Calculated properties

interstitial H near the Al2O3/In0.5Ga0.5As(110) interface, 8.0 Å into the In0.5Ga0.5As from interface 2, the lower (110) face of In0.5Ga0.5As against Al2O3, bonded to 1 As at charge +1, bonded to 1 Ga at charge -1 by TASK (remark: one site in one model; a metastable level in HSE06; the same calculation in HSE06 missed its lab check) → trap energy E_T − E_V for the 0/-1 transition, with respect to the In0.5Ga0.5As valence band 0.16 eV